Relaxed structures from a DFT study of interstitial Fe in HfO2 (P21/c)

They can include metastable forms and reference structures, such as a clean host or a free molecule. Learned potentials proposed many of the starting structures, and made any amorphous part.

A periodic cell (FeHf48O96, charge +2, net moment 4 μB), relaxed in HSE06:
145
Lattice="-4.2489 10.3633 -5.2169 4.2489 10.3633 5.2169 11.0918 -5.1816 -5.2374" pbc="T T T"
Hf 7.729 5.393 -8.932
O 6.17 6.52 -7.958
O 6.652 3.843 -7.729
O 6.668 9.026 -7.741
O 8.472 0.86 -7.045
O 8.459 6.031 -7.025
O 3.372 6.061 -7.037
O 8.499 11.203 -7.047
Hf 5.093 4.97 -6.755
Hf 5.095 10.146 -6.776
Hf 7.288 2.368 -6.315
Hf 2.216 7.576 -6.31
Hf 7.301 7.557 -6.323
O 9.036 -1.723 -6.051
O 9.017 3.424 -6.046
O 3.903 3.47 -6.036
O -1.205 8.631 -6.032
O 9.045 8.614 -6.039
O 3.917 8.654 -6.029
O 10.859 -3.925 -5.352
O 10.853 1.242 -5.357
O 5.769 11.643 -5.38
O 5.72 1.26 -5.331
O 5.729 6.443 -5.345
O 10.752 6.382 -5.281
O 0.636 6.455 -5.333
O 0.659 11.602 -5.313
O 10.853 11.597 -5.345
O 6.212 3.924 -5.118
O 1.094 9.09 -5.117
O 6.218 9.129 -5.126
O 8.035 1.722 -4.419
O 2.935 6.914 -4.418
O 8.001 6.934 -4.402
O -2.173 12.075 -4.414
O 2.947 12.116 -4.362
O 8.026 12.112 -4.432
Hf 4.877 13.203 -4.306
Hf 9.783 -2.369 -4.156
Hf 9.761 2.792 -4.157
Hf 4.646 2.805 -4.142
Hf -0.486 7.968 -4.14
Hf 4.656 7.99 -4.145
Hf 9.699 7.991 -4.096
Hf -0.463 13.149 -4.136
Hf 9.77 13.169 -4.147
Hf 6.871 0.217 -3.695
Hf 11.997 0.198 -3.734
Hf 1.768 5.399 -3.694
Hf 6.86 5.39 -3.709
Hf 11.975 5.358 -3.68
Hf 1.698 10.486 -3.704
Hf 6.872 10.584 -3.707
Hf 11.976 10.58 -3.694
Hf 6.915 15.798 -3.711
O 8.604 4.334 -3.452
O 3.508 14.667 -3.461
O 8.599 -0.861 -3.426
O 3.481 4.316 -3.418
O -1.641 9.483 -3.413
O 3.46 9.504 -3.413
O 8.572 9.523 -3.424
O 8.612 14.695 -3.446
O 10.447 1.325 -2.755
O 5.306 1.344 -2.715
O 0.192 6.512 -2.729
O 5.303 6.521 -2.726
O 10.415 6.525 -2.714
O 0.169 11.675 -2.679
O 5.246 11.742 -2.748
O 10.404 11.7 -2.729
O 5.306 16.886 -2.722
Fe 2.99 12.954 -2.617
O 5.811 14.233 -2.554
O 5.788 -1.331 -2.504
O 0.673 3.837 -2.519
O 5.793 3.846 -2.499
O 10.905 3.838 -2.539
O 0.673 9.022 -2.511
O 5.779 9.04 -2.511
O 10.873 9.037 -2.499
O 0.733 14.166 -2.485
O 2.499 0.865 -1.816
O 7.619 0.877 -1.789
O 2.497 6.04 -1.804
O 7.612 6.047 -1.817
O 12.716 6.029 -1.802
O 2.471 11.241 -1.772
O 7.578 11.235 -1.818
O 2.519 16.403 -1.82
Hf 9.345 5.005 -1.574
Hf 4.211 -0.218 -1.54
Hf -0.892 4.965 -1.539
Hf 4.217 4.966 -1.528
Hf -0.935 10.11 -1.523
Hf 4.235 10.112 -1.514
Hf 9.323 10.165 -1.52
Hf -0.892 15.323 -1.527
Hf 4.281 15.422 -1.529
Hf 11.62 2.372 -1.158
Hf 1.334 2.376 -1.091
Hf 6.439 2.39 -1.103
Hf 1.32 7.547 -1.082
Hf 6.445 7.555 -1.101
Hf 11.559 7.571 -1.097
Hf 6.442 12.759 -1.098
Hf 1.323 17.918 -1.088
O 13.319 3.429 -0.851
Hf 1.102 12.705 -0.927
O 3.032 13.791 -0.871
O 3.065 3.443 -0.807
O 8.199 3.458 -0.839
O 3.04 8.644 -0.806
O 8.157 8.644 -0.822
O 4.874 6.44 -0.114
O 9.986 6.453 -0.114
O 4.855 11.623 -0.134
O 10.568 3.981 0.028
O 0.259 3.921 0.098
O 5.373 3.922 0.118
O 0.242 9.091 0.098
O 5.354 9.105 0.098
O 10.467 9.12 0.104
O 0.21 14.264 0.146
O 5.32 14.305 0.08
O 0.25 19.464 0.112
O 2.071 6.901 0.806
O 7.188 6.901 0.79
O 12.303 6.939 0.792
O 2.029 12.087 0.823
O 7.163 12.102 0.79
O 2.062 17.254 0.795
Hf 3.783 7.99 1.084
Hf 8.908 7.997 1.066
Hf 3.789 13.154 1.087
Hf 5.993 5.433 1.498
Hf 6.011 10.578 1.512
O 2.651 4.309 1.802
O 2.616 9.498 1.8
O 7.731 9.504 1.787
O 2.609 14.668 1.772
O 4.449 6.504 2.494
O 4.435 11.698 2.483
O 4.925 9.023 2.709
Hf 3.368 10.154 3.693

A periodic cell (FeHf48O96, charge +1, net moment 3 μB), relaxed in HSE06:
145
Lattice="-4.2489 10.3633 -5.2169 4.2489 10.3633 5.2169 11.0918 -5.1816 -5.2374" pbc="T T T"
Hf 7.567 5.403 -8.799
O 6.089 6.56 -7.892
O 6.613 3.857 -7.698
O 6.659 9.041 -7.726
O 8.481 0.878 -7.049
O 3.337 6.015 -7.019
O 8.444 6.052 -7.009
O 8.479 11.237 -7.039
Hf 5.084 10.154 -6.751
Hf 5.044 4.964 -6.708
Hf 7.308 2.378 -6.317
Hf 2.208 7.541 -6.316
Hf 7.285 7.582 -6.282
O -1.178 8.623 -6.08
O 9.022 -1.712 -6.042
O 3.895 3.448 -6.022
O 9.022 3.473 -6.041
O 3.93 8.62 -6.046
O 9.02 8.641 -6.036
O 5.748 1.26 -5.358
O 10.852 1.262 -5.353
O 10.848 6.439 -5.356
O 0.609 11.616 -5.356
O 10.85 11.617 -5.351
O 10.811 -3.909 -5.307
O 0.623 6.433 -5.334
O 5.728 6.431 -5.311
O 5.737 11.619 -5.341
O 1.146 9.09 -5.156
Fe -1.692 10.363 -5.221
O 6.209 3.921 -5.105
O 6.214 9.108 -5.108
O 8.062 1.733 -4.442
O 2.935 6.893 -4.421
O 8.038 6.917 -4.406
O -2.206 12.103 -4.362
O 2.924 12.087 -4.425
O 8.038 12.092 -4.426
Hf 9.779 2.818 -4.154
Hf 9.747 13.159 -4.151
Hf 9.749 -2.36 -4.148
Hf 4.65 2.803 -4.146
Hf -0.427 7.95 -4.147
Hf 4.648 7.982 -4.134
Hf 9.768 7.99 -4.149
Hf -0.444 13.204 -4.123
Hf 4.655 13.165 -4.141
Hf 6.913 0.217 -3.755
Hf 11.981 0.223 -3.708
Hf 1.766 5.386 -3.699
Hf 6.871 5.396 -3.696
Hf 11.994 5.397 -3.713
Hf 1.756 10.573 -3.713
Hf 6.869 10.577 -3.701
Hf 11.99 10.578 -3.72
Hf 6.873 15.754 -3.713
O 8.62 -0.834 -3.445
O 3.476 4.303 -3.414
O 8.595 4.314 -3.43
O -1.71 9.456 -3.398
O 3.469 9.49 -3.424
O 8.597 9.507 -3.439
O 3.478 14.67 -3.425
O 8.604 14.691 -3.427
O 5.344 1.324 -2.765
O 10.419 1.346 -2.736
O 0.197 6.514 -2.729
O 5.3 6.513 -2.717
O 10.427 6.516 -2.742
O 0.173 11.692 -2.741
O 5.295 11.692 -2.726
O 10.427 11.706 -2.746
O 5.299 16.867 -2.737
O 5.869 -1.379 -2.571
O 0.669 3.848 -2.497
O 5.779 3.838 -2.5
O 10.911 3.852 -2.52
O 0.649 9.03 -2.528
O 5.779 9.028 -2.505
O 10.906 9.031 -2.53
O 0.673 14.209 -2.505
O 5.787 14.198 -2.511
O 2.575 0.907 -1.828
O 7.602 0.853 -1.819
O 2.497 6.048 -1.809
O 7.609 6.037 -1.808
O 12.737 6.054 -1.822
O 2.487 11.225 -1.82
O 7.611 11.23 -1.817
O 2.502 16.405 -1.815
Hf 4.39 -0.223 -1.664
Hf 9.335 10.148 -1.55
Hf -0.901 4.976 -1.527
Hf 4.216 4.966 -1.526
Hf 9.337 4.967 -1.546
Hf 4.212 10.147 -1.533
Hf -0.901 10.158 -1.519
Hf -0.903 15.325 -1.521
Hf 4.225 15.321 -1.538
Hf 1.292 2.412 -1.079
Hf 6.459 2.385 -1.095
Hf 11.551 2.379 -1.105
Hf 1.329 7.559 -1.09
Hf 6.438 7.555 -1.098
Hf 11.558 7.562 -1.113
Hf 1.328 12.738 -1.091
Hf 6.427 12.726 -1.092
Hf 1.31 17.885 -1.103
O 3.029 3.462 -0.791
O 8.168 3.452 -0.82
O 13.281 3.457 -0.822
O 3.043 8.642 -0.808
O 8.168 8.627 -0.84
O 3.049 13.815 -0.81
O 4.87 6.437 -0.113
O 9.991 6.436 -0.138
O 4.868 11.61 -0.107
O 0.243 3.929 0.108
O 5.356 3.928 0.105
O 10.469 3.925 0.095
O 0.246 9.116 0.098
O 5.358 9.105 0.11
O 10.478 9.114 0.065
O 0.244 14.289 0.104
O 5.354 14.282 0.107
O 0.256 19.473 0.13
O 2.065 6.91 0.801
O 7.186 6.903 0.789
O 12.276 6.924 0.8
O 2.071 12.084 0.799
O 7.184 12.071 0.794
O 2.085 17.263 0.782
Hf 8.921 7.962 1.036
Hf 3.786 7.988 1.082
Hf 3.786 13.167 1.081
Hf 6.017 5.401 1.512
Hf 6.015 10.568 1.51
O 2.612 4.321 1.806
O 2.628 9.5 1.811
O 7.762 9.492 1.763
O 2.617 14.678 1.8
O 4.442 6.517 2.496
O 4.466 11.696 2.519
O 4.942 9.034 2.732
Hf 3.358 10.153 3.704
